Crystal; Case; Functional; Remark; Result
trisilylamine adsorbed on GaN(0001), with OH on three in four of the top Ga atoms and H2O on the rest; molecular adsorbate, areal density 0.95 nm⁻²; RPBE-D3//r²SCAN+rVV10; "not checked against measurements; the slab has an unscreened polarization field; the surface is metastable, as it has a lower form"; ΔE_ads (negative means binding) -0.45 eV
pyridine adsorbed on β-Si3N4(0001) with 6.0 Cl and 6.0 NH per nm²; molecular adsorbate, areal density 0.67 nm⁻²; HSE06-D3//r²SCAN+rVV10; not checked against measurements; ΔE_ads (negative means binding) -0.38 eV
N2O adsorbed on bare Pd(111); coverage 0.95 per nm², intact; r²SCAN+rVV10; this method missed its lab check; ΔE_ads (negative means binding) -0.41 eV
SiCl4 adsorbed on Si-terminated MnP-type RhSi(011) (axes b < a < c) precovered with 20.2 Rh per nm²; 1.58 nm² cell; rev-vdW-DF2; this method missed its lab check on clean surfaces; binding energy to the surface (negative if bound) -0.82 eV
GaEt3 adsorbed on fluorinated monoclinic ZrO2(-111), with 18.0 F per nm²; molecular adsorbate, areal density 0.75 nm⁻²; ωB97M-V//r²SCAN+rVV10; "not checked against measurements; the surface is metastable, as it has a lower form"; ΔE_ads (negative means binding) -0.80 eV
CH3CH2I adsorbed on Ir(111) precovered with 3.1 acac per nm²; 1.61 nm² cell, acac: acetylacetonate; rev-vdW-DF2; "this method missed its lab check on clean surfaces; the layer has a lower arrangement that the search missed; the search may have missed a lower arrangement of the layer"; binding energy to the surface (negative if bound) -0.38 eV
Ru(CO)5 adsorbed on Ru(0001) precovered with 7.5 CO per nm²; 1.59 nm² cell; r²SCAN+rVV10//rev-vdW-DF2; "the same calculation in rev-vdW-DF2 missed its lab check on clean surfaces; a ligand is bound by another atom than usual; an adsorbed state may be short-lived"; binding energy to the surface (negative if bound) -4.39 eV
MoO2Cl2 adsorbed on diamond(111), with one H on each top C atom; coverage 1.14 per nm², intact; r²SCAN+rVV10; "not checked against measurements; the gap nearly closes, so it's sensitive to the cell and method"; ΔE_ads (negative means binding) -0.40 eV
RhCl3 adsorbed on CO-precovered Rh(111) with 9.9 CO per nm²; simulation cell of 1.01 nm² in the surface plane; optB88-vdW//rev-vdW-DF2; the same calculation in rev-vdW-DF2 missed its lab check on clean surfaces; binding energy to the surface (negative if bound) -1.70 eV
Pt(MeCp)Me3 adsorbed on bare Mo(110); coverage 0.89 per nm², intact; rev-vdW-DF2; "the same calculation in r2SCAN+rVV10 missed its lab check; partly dissociated, with a bond stretched by over 18%"; ΔE_ads (negative means binding) -4.54 eV
GeH4 adsorbed on Si(111), with one Cl on each top Si atom; coverage 0.87 per nm², intact; rev-vdW-DF2//r²SCAN+rVV10; not checked against measurements; ΔE_ads (negative means binding) -0.14 eV
SiH3CH3 adsorbed on Si-terminated tetragonal WSi2(112) precovered with 18.5 W per nm²; 1.24 nm² cell; r²SCAN+rVV10//rev-vdW-DF2; "the same calculation in rev-vdW-DF2 missed its lab check on clean surfaces; an adsorbed state may be short-lived; it may split as it lands; the layer is metastable"; binding energy to the surface (negative if bound) -3.17 eV
NiCl2 adsorbed on Ni-terminated δ-Ni2Si(100) (axes b < a < c) precovered with 22.9 Ni per nm²; simulation cell of 1.05 nm² in the surface plane; r²SCAN+rVV10//rev-vdW-DF2; "the same calculation in rev-vdW-DF2 missed its lab check on clean surfaces; a bond is so stretched that an adsorbate may be little more than its pieces; may include the slab's own magnetism; an adsorbed state may be short-lived; it may split as it lands"; "binding energy to the surface (negative if bound) -4.39 eV; ΔΔE_ads vs. clean surface (positive = weaker binding) -0.70 eV"
CH3NC(CH3)NCH2 adsorbed on Al/Ru-terminated RuAl(110); -; RPBE//rev-vdW-DF2; the same calculation in rev-vdW-DF2 missed its lab check; "binding energy to the surface (negative if bound) -1.55 eV; E_f [CH4(g)/NH3(g)/H2(g) reference] 5.24 eV"
B2H6 adsorbed on a free monolayer of WSe2; coverage 0.66 per nm², intact; ωB97M-V//r²SCAN+rVV10; not checked against measurements; ΔE_ads (negative means binding) -0.27 eV
Cl adatom on Al-terminated Al3Ta(110) at an Cl precoverage of 8.6 nm⁻²; simulation cell of 1.4 nm² in the surface plane; r²SCAN+rVV10//rev-vdW-DF2; "the same calculation in rev-vdW-DF2 missed its lab check on clean surfaces; the surface itself rearranges; an adsorbed state may be short-lived; the layer has a lower arrangement that the search missed; may include a further rebuilding of the surface"; binding energy to the surface (negative if bound) -3.20 eV